First-principles data

Compound & System & Functional & Remark & Core-level C 1s binding-energy shift (relative to C bonded to 2 H, N and C in gaseous Zr(NEtMe)4) [eV] & Initial-state part of the C 1s shift (relative to C bonded to 2 H, N and C in gaseous Zr(NEtMe)4) [eV] & Final-state (screening) part of the C 1s shift (relative to C bonded to 2 H, N and C in gaseous Zr(NEtMe)4) [eV] \\
\hline
SiO2(101) (α-cristobalite, single SiOH: 4.9 nm⁻²) & C atom (in C6H17N2OZr; bonded to 2 H, N and C; one of 2 alike) of the adsorbed product of the step O-Zr(NEtMe)3* + H2O → O-Zr(NEtMe)2(OH)* + HNEtMe (earlier: Zr(NEtMe)4 binds at O-H and loses NEtMe as HNEtMe), at a coverage of 0.61/nm² & r²SCAN ΔSCF on r²SCAN+rVV10 geometries & not checked against measurements; the product may have lower forms & -0.15 & 0.42 & -0.57 \\